DFT results

Ga3PAs2 (Imm2), (100) surface, slab thickness = 7.9 Å by GGA-PBEsol => mean distance to the nearest neighbour 2.370 Å, distance between the film's outermost nuclei 6.516 Å, shortest distance between two atoms 2.325 Å
orthorhombic NiGe (Pnma), (010) surface, 3.4 Å film by DFT-LDA => mean distance to the nearest neighbour 2.326 Å, distance between the film's outermost nuclei 2.567 Å, shortest distance between two atoms 2.326 Å
lithium scandium telluride LiScTe4 (P21/c), (001) surface, slab thickness = 13.9 Å by GGA-PBEsol => mean distance to the nearest neighbour 2.802 Å, distance between the film's outermost nuclei 12.15 Å, shortest distance between two atoms 2.769 Å
Ag-Cu-In compound AgCuIn4 (I422), (100) surface, slab thickness = 13.5 Å by GGA-PBEsol => mean distance to the nearest neighbour 2.735 Å, distance between the film's outermost nuclei 12.15 Å, shortest distance between two atoms 2.673 Å
BiSb3Se3Te3 (Cm), ultrathin sheet, N = 2 layers by PBE+D3(BJ) => mean distance to the nearest neighbour 2.885 Å, height between the outermost atoms 17.55 Å, mean spacing of the layers 9.944 Å
Ti3CN2 (P-3m1), (10-10) surface, slab thickness = 7.8 Å by GGA-PBEsol => mean distance to the nearest neighbour 1.972 Å, distance between the film's outermost nuclei 6.548 Å, shortest distance between two atoms 1.886 Å
Hf-Pt-Cu compound Hf2PtCu (P4/mmm), (110) surface, slab thickness = 7.0 Å by GGA-PBE => mean distance to the nearest neighbour 2.786 Å, distance between the film's outermost nuclei 4.693 Å, shortest distance between two atoms 2.715 Å
NbIrSi (Pnma), (100) surface, 9.6 Å film by GGA-PBEsol => mean distance to the nearest neighbour 2.466 Å, distance between the film's outermost nuclei 9.251 Å, shortest distance between two atoms 2.353 Å